Calculated properties

DFT-LDA run on 5-layer stack of WS2 in AbA BaB AcA CaC AcA stacking, stacking written from the bottom layer up, anion sites capitalized (remark: not checked against measurements; the LDA lacks long-range dispersion) finished: interlayer binding energy (per interface) = 12.53 meV/Å²